First-principles data

At the DLPNO-CCSD(T)/CBS//B3LYP-D4 plus ωB97M-V/SMD solvation with no outer waters level, the reaction [TiO(OH)4]²⁻ + C3H6O3 ⇌ [TiO(C3H4O3)(OH)2]²⁻ + 2 H2O in aqueous solution (ligand, in any protonation state: L-lactate) (remark: not checked against measurements, and ωB97M-V/SMD's mean absolute error on binding constants is 9.3 log units) shows a log_10 K (25 °C) of 16.1.

According to DD-PBE0 on HSE06 geometries, Ge on Y's site next to a vacancy of O in cubic Y2O3 (Ia-3) (charge 0, spin 1/2, on the Y site with 6 O at a mean 2.28 Å, about C1 symmetry, nucleus: Y with 5 O at 2.17 to 2.31 Å, 3.71 Å from the atom with the most spin) (remark: this charge is never the stable one) has a Voronoi atomic spin population ρ of 0.089 electrons.

At the DD-PBE0 on HSE06 geometries level, a lanthanum atom occupying a hafnium lattice site in ferroelectric orthorhombic HfO2 (charge +1, spin 1, about C1 symmetry, nucleus: Hf with 7 O at 2.03 to 2.26 Å, 8.28 Å from the atom with the most spin) (remark: a lower, rearranged state exists; the defect's images may have set the spin's place; the electron may be partly the host's own) shows a Voronoi atomic spin population ρ of 0.007 electrons.

According to HSE06 on r2SCAN geometries, an In atom (bonded to 4 O; 3.79 Å from the defect) at interstitial H (charge -1; as H on metal; nearest metals Zn at 1.6 Å, In at 2.1 Å, In at 2.6 Å, In at 3.0 Å and In at 3.4 Å) in amorphous In-Ga-Zn oxide (In:Ga:Zn = 2:1:2) (remark: such values missed their lab check, which had only other elements; a learned potential made the glass; usually not the lowest form at this charge) has a quadrupole coupling constant C_Q of ¹¹⁵In of 227 MHz.

According to hybrid DFT (HSE06), a Si vacancy near the interface of Si4O5N2 on Si(001) (2.1 Å into the Si from interface 1, at a site bonded to 4 Si) (remark: one site in one model) has a net magnetic moment (spin only) in charge state +1 of 1 μ_B, a d_min(Si–Si) across the vacancy, q = +1 of 2.51 Å and a peak single-atom spin from Hirshfeld population analysis, on Si, in the +1 charge state of 0.50 μ_B.

At the DFT (PBEsol) level, an Al atom replacing Ni at the coincident-lattice interface between orthorhombic Pnma NiSi(010) and TaN(0001) of WC structure type with Ta termination (solute coverage 1 atom per 1.42 nm², 5:19 coincidence cell, 7.4° rotation, TaN strained 3.5% and -3%) (remark: not checked against measurements; an idealized interface, with no sites tried inside the TaN) shows a solute binding energy at the most stable site relative to a substitutional site in bulk NiSi, negative if bound of -1.83 eV.

At the HSE06 ΔSCF on r2SCAN+rVV10 geometries level, a surface C atom (bonded to 3 C, and to O of the adsorbate; 0.1 Å above the adsorbate-free surface's top heavy atom; one of 2 alike) beside reacted acetic acid (split into C2H3O2 (on C) and H (on C)) on clean diamond C(100)(2×1), symmetric-dimer reconstruction (at a coverage of 0.99/nm²) (remark: other products may be lower) shows a C 1s core-level binding energy (CLBE, from the surface's pre-adsorption vacuum level, aligned to one measured peak) of 291.79 eV and a C 1s chemical shift referenced to the substrate's own C 1s line of 0.79 eV.

According to optB88-vdW//rev-vdW-DF2, a SiHI2 adsorbate on Si-terminated NbSi2(10-12) bearing 16.3 F atoms nm⁻² (1.53 nm² of surface per periodic cell) (remark: the same calculation in rev-vdW-DF2 missed its lab check on clean surfaces; the surface itself rearranges; the layer rearranges into a lower form than its reference; the layer has a lower arrangement that the search missed; may include a further rebuilding of the surface) has an energy of formation from HI(g), SiH4(g) and H2(g) of -2.46 eV.

According to DD-PBE0 on HSE06 geometries, a calcium atom occupying a gallium lattice site next to a gallium vacancy in beta-Ga2O3 (charge -1, spin 1/2, on the Ga site with 4 O at a mean 1.84 Å and the Ga site with 6 O at a mean 2.00 Å, about C1 symmetry, nucleus: Ca with 7 O at 2.16 to 2.83 Å, part of the defect, 2.37 Å from the atom with the most spin) has a ⁴³Ca quadrupolar coupling constant C_Q of -4.71 MHz and a Voronoi atomic spin population ρ of 0.001 electrons.

According to HSE06 on r2SCAN geometries, Fd-3m Si with [Be_Si] = 1.5×10²¹ cm⁻³ (3.12% of lattice sites) (neutral dopants arranged periodically, fixed undoped r2SCAN cell, without spin-orbit interaction) (remark: not checked against measurements) has a number of free holes per dopant atom of 2 and a calculated bandgap of the undoped material of 1.142 eV.

According to LAK on r2SCAN geometries, a Ga atom (neighbours O at 1.86, 1.87 and 1.87 Å; nearest metal Ga at 2.75 Å; 1.97 Å from the defect) with the most spin in its sphere at an O vacancy holding one H (charge 0; as H on metal; the missing O was bonded to 3 Ga; nearest metals Ga at 1.7 Å, Ga at 2.0 Å, Ga at 2.0 Å, Zn at 3.5 Å and Ga at 3.5 Å) in amorphous Ga-Zn oxide (Ga:Zn = 2:1) (remark: a learned potential made the glass; this form is never the stable one in HSE06) has a s-like net spin within the atom's PAW radius of 0.118 electrons, a p-electron spin moment of the atom within its PAW sphere of 0.101 electrons and a n_d↑ − n_d↓ in the atom's PAW sphere of 0.004 electrons.

At the ωB97M-V with measured sublimation enthalpies level, the reaction Ru(hfac)2(CO)2(g) + 18 H2O(g) → Ru(s) + 12 CO2(g) + 13 H2(g) + 12 HF(g) (hfac: hexafluoroacetylacetonate) (remark: this method missed its lab check) shows a ΔH_rxn(298 K) of -0.08 eV.

At the optB88-vdW//rev-vdW-DF2 level, Al(N(CH3)2)2(dmap) adsorbed on Al/Cu-terminated η2-CuAl(001) (axes b < c < a) (dmap: 1-dimethylamino-2-propoxide) (remark: the same calculation in rev-vdW-DF2 missed its lab check) shows a binding energy to the surface (negative if bound) of -3.44 eV and a ΔE_f (vs. Al(s), CH4(g), H2O(g), NH3(g), H2(g)) of 2.45 eV.

According to harmonic transition-state theory on r2SCAN+rVV10//rev-vdW-DF2, the reaction SiHCl3* → SiHCl2* + Cl* on Si-terminated tetragonal WSi2(112) precovered with 9.6 CO per nm² (1.24 nm² of surface per periodic cell) (remark: the same calculation in rev-vdW-DF2 missed its lab check on clean surfaces' barriers; the layer has a lower arrangement that the search missed; the surface itself rearranges; counts from the reactant's rearranged layer; the top may be too high, as its layer is in a higher form than the reactant's; the search may have missed a lower arrangement of the layer; may include a further rebuilding of the surface; the layer is metastable) has a decadic logarithm of the reactive sticking coefficient at 300 °C in the absence of blocking by the layer of -11.4.

According to DD-RSH-CAM, interstitial molybdenum in galena (PbS) (remark: a lower state may be missing; a charge may not be stable; a further charge may be stable; this method missed its lab check) has a highest stable charge state of 4 e.

According to hybrid DFT (HSE06), a regular As-As bond with added 2 F near the interface of Al2O3 on As-terminated In0.5Ga0.5As(001) (1.2 Å into the In0.5Ga0.5As from interface 1, the upper As-terminated (001) face of In0.5Ga0.5As against Al2O3) (remark: one site in one model; one charge is only metastable; the passivant doesn't stay bonded at the defect; includes a wider rearrangement of the stack; this method missed its lab check) has a +2/+1 trap level above the In0.5Ga0.5As valence band edge of 0.53 eV.

According to PBEsol ΔSCF on r2SCAN+rVV10 geometries, a surface Mg atom (bonded to 5 O, and to F of the adsorbate; 1.1 Å below the adsorbate-free surface's top heavy atom; one of 3 alike) beside reacted CF2 (split into CHFO (with OH from the slab, with no bond to the surface) and F (on Mg)) on hydroxylated MgO(111) surface with 13.1 bridging OH groups per nm² (at a coverage of 1.09/nm²) (remark: its lab check passed, but had no case like this; other products may be lower) has a Mg 2p3/2 chemical shift referenced to the substrate's own Mg 2p3/2 line of 0.38 eV.

According to DFT (r2SCAN), an O atom (bonded to 4 In; to 3 In without the defect; 2.53 Å from the defect) at an O vacancy with one H 4.1 Å away (charge +1; as H on metal; the missing O was bonded to 4 In; the metals nearest to the vacant site are In at 2.2 Å, In at 2.3 Å, In at 2.5 Å, In at 2.7 Å and Zn at 2.9 Å) in amorphous indium-zinc oxide (5:1 In:Zn) (remark: not checked against measurements; a learned potential made the glass; without the cell's charged background, about 0.2 eV higher per unit of positive charge; with the core hole its sign may differ) has an initial-state chemical shift of the O 1s binding energy from its mean in the defect-free film of -0.23 eV and an initial-state ΔBE(O 1s) vs. the same atom without the defect of -0.24 eV.

According to rev-vdW-DF2 on r2SCAN+rVV10 geometries, the reaction La-O + H2 → La-H + H-O of one molecule with one La-O bond in La2Si2O7 glass (one representative bond of length 2.53 Å between the attacked La (bound to 8 O) and the departing O (bound to 4 La, at 93°, 103° and 111° to the bond)) (remark: the same calculation in r2SCAN+rVV10 missed its lab check on reaction energies; a learned potential made the glass; other bonds change too; the search is unsure in glasses with a metal; counted from a lower form of the glass) has a ΔE_r with respect to the isolated gas molecule and the empty glass host (exothermic if < 0) of 1.87 eV.

According to optB88-vdW//rev-vdW-DF2, the reaction C6H6* → cyclo[CCHCHCHCHCH]* + H* on Si-terminated Mo3Si(110) precovered with 17.7 Si per nm² (1.35 nm² of surface per periodic cell) (remark: the same calculation in rev-vdW-DF2 missed its lab check on clean surfaces' barriers; the surface itself rearranges; the layer rearranges into a lower form than its reference; the search may have missed a lower arrangement of the layer) has an E_a of the reverse step, with the products adsorbed apart as the reference of 1.22 eV.

At the PBE0-D3(BJ) on r2SCAN+rVV10 geometries level, the reaction Si-O + CH3OH → Si-OCH3 + H-O of one molecule with one Si-O bond in low-k organosilicate glass (SiCOH) with a 1:3 CH3:Si ratio (Si30C10O55H30 supercell) (one typical bond, r = 1.62 Å, θ(Si–O–Si) = 136°, nearest neighbors of attacked Si: 4 O, of leaving O: 2 Si) (remark: the glass is a bond-switching model; the highest of 2 saddles) shows a calculated E_g(Γ) at the transition state of 7.62 eV.

At the rev-vdW-DF2 level, solid Cr(C12H18)(CO)3 (C12H18 has SMILES Cc1c(C)c(C)c(C)c(C)c1C) (Pbca molecular crystal, 8 f.u. per primitive cell) (remark: this method missed its lab check on differences between like compounds; probably too high, as the crystal has no thermal expansion or disorder) shows a Δ_subS at 298 K and 1 bar of 218 J/(mol K).

According to LAK with a full core hole on r2SCAN geometries, an O atom (neighbours Ga at 1.84 Å (which has 4 O), In at 2.01 Å (4 O), In at 2.31 Å (6 O)) in amorphous In-Ga-Zn oxide (In:Ga:Zn = 2:1:3) (defect-free, quenched sample 6, 1 eV broadening, energy scale calibrated to ZnO's measured peak) (remark: such values missed their lab check; a learned potential made the glass) has an oxygen K-edge XAS onset (0.25 Mb cross-section threshold) of 531.04 eV, a centroid energy of the O K-edge absorption spectrum between 528 and 548 eV of 538.60 eV, a location of the 1st of 2 maxima in the O K-edge absorption cross-section of 534.2 eV and an O K-edge absorption peak energy (2nd of 2 peaks) of 545.9 eV.

According to DFT (r2SCAN), Sb at the Σ7 [-111] symmetric tilt boundary with a (321) boundary plane in bcc Mo (on the most open Mo site of the GB, 1 solute/0.93 nm²) (remark: this method missed its lab check) has an impurity segregation energy with respect to the substitutional position in bulk Mo (negative = attractive) of -0.97 eV.

According to hybrid DFT (HSE06), O-deficient site (V_O) with added S close to the a-Al2O3/a-SiO2 interface (0.6 Å from interface 1 on the amorphous Al2O3 side) (remark: one site in one model; this method missed its lab check) has a Fermi contact coupling of 33S at the atom carrying the most spin, charge state +1 of 37.0 MHz.

At the RPBE on r2SCAN geometries level, tin diffusing by the vacancy mechanism in IrAl (No. 221) (starting from Sn_Ir + V_Ir, lowest-energy pair with Sn moved to the Al site) (remark: not checked against measurements; a lower resting form in this method isn't counted; activation energies built on it missed their lab check) shows a barrier to long-range 3D migration of 3.65 eV and a maximum saddle-point energy of the dopant-moving jumps, with the lowest dopant–vacancy pair as zero of 3.65 eV.

At the r2SCAN with semicore states level, an O atom (bonded to 4 In at 2.13 to 2.25 Å) in amorphous indium-gallium oxide (2:1 In:Ga) (pristine, quenched model 5) (remark: such values missed their lab check; a learned potential made the glass) shows a ¹⁷O NMR quadrupolar coupling parameter C_Q of -1.79 MHz.

According to DD-PBE0 on HSE06 geometries, F on N's site next to F on N's site in wurtzite GaN (P63mc) (charge +1, spin 1/2, about C1 symmetry, nucleus: Ga with 3 N at 1.97 to 1.99 Å and 1 Ga at 2.51 Å, 3.13 Å from the atom with the most spin) (remark: this charge is never the stable one; the isotropic part lacks core polarization) has a ⁶⁹Ga isotropic hyperfine coupling of 95.1 MHz and a b(⁶⁹Ga) (axial hf term, A∥ = a + 2b) of 20.5 MHz.

According to RPBE, Al2O3/Al0.25Ga0.75N(0001) interface with a nearby oxygen vacancy (1.1 Å into the amorphous Al2O3 from interface 1, the Ga face, (0001), of Al0.25Ga0.75N against Al2O3, total charge 0, reaction: the O vacancy + H2 → 2 H on its cations) (remark: one path at one site in one model; the start was held apart, and is no minimum; a doubtful saddle; no saddle lies above both ends; not checked against measurements) has an E_TS − E_IS of 0.00 eV.

According to B3LYP-D4/C-PCM, the first transition state in the aqueous oxidation of the Si-H bond of Si(OH)3-H by H2O2 with HCl (3 further explicit waters, etchant at 1 mol/L, its parts already together, multistep oxidation; at this point: Si-O forms and 2 H transfers) has a Si–H(leaving group) distance of 1.467 Å, a magnitude of the imaginary vibrational frequency of 314 cm-1, an internuclear distance of the nascent Si–O bond of 1.858 Å and an attack angle relative to the bond to the leaving group of 91 deg.

According to rev-vdW-DF2//r2SCAN+rVV10, the ligand transfer Cl* + Sn(acac)2 → acac* + SnCl(acac), which hands acac to a top Cu atom (originally bonded to 3 Cl) on CuCl(110) (simulation cell with a 1.60 nm² cross-section parallel to the surface) (remark: r2SCAN+rVV10 missed its lab check on barriers; a higher saddle may lie on the way; a lower path may exist; the product has a lower form; the saddle may be that of another motion; the whole slab distorted, so it may not be the real surface) has an overall activation energy with desorption included, taken as the largest climb from any state to a later one of 1.88 eV.

According to transition-state theory on RPBE, a single Mo adatom at an A step (with a square microfacet) of fcc Co(111) (remark: the same calculation in r2SCAN+rVV10 missed its lab check on barriers; the adatom is metastable, as it's lower once it enters or rearranges the surface; functionals disagree on its spin) has a k_terrace per path for hopping (T = 25 °C) of 1.2e+07 s⁻¹, a k_terrace per path for hopping (T = 100 °C) of 1.5e+08 s⁻¹, a k_terrace per path for hopping (T = 250 °C) of 2.6e+09 s⁻¹ and a k_terrace per path for hopping (T = 400 °C) of 1.3e+10 s⁻¹.